DFT results

DFT-r2SCAN gives V_Ga near the interface of Si3N4 on polar Al0.25Ga0.75N surfaces (depth 3.9 Å in Al0.25Ga0.75N, interface 2 = N-polar (000-1) Al0.25Ga0.75N meeting Si3N4, 4 N nearest neighbours) (remark: one site in one model; the defect moves or rebonds away from this site; the same calculation in HSE06 missed its lab check) a transition level above valence band of Al0.25Ga0.75N (+3/+1) of 0.16 eV.

DFT-HSE06 gives an O vacancy near the interface of SiO2 on the polar faces of Al0.25Ga0.75N (1.4 Å into the amorphous SiO2 from interface 1, the metal face, (0001), of Al0.25Ga0.75N against SiO2, at a site bonded to 1 Ga + 2 Si) (remark: one site in one model; one charge is only metastable; includes a wider rearrangement of the stack; not converged with the cell's size; this method missed its lab check) a transition level above valence band of Al0.25Ga0.75N (0/-1) of 3.76 eV, a transition level below conduction band of Al0.25Ga0.75N (0/-1) of -0.04 eV, a transition level above valence band of amorphous SiO2 (0/-1) of 4.76 eV and a transition level below conduction band of amorphous SiO2 (0/-1) of 2.71 eV.

HISS predicts that near-interfacial aluminum vacancy in the Al2O3/Al0.25Ga0.75N(0001) system (depth 4.1 Å in Al0.25Ga0.75N, interface 2 = N-polar (000-1) Al0.25Ga0.75N meeting Al2O3, 4 N nearest neighbours) (remark: one site in one model; the defect moves or rebonds away from this site; not converged with the cell's size; the same calculation in HSE06 missed its lab check) has a transition level above valence band of Al0.25Ga0.75N (+4/+3) of 0.85 eV.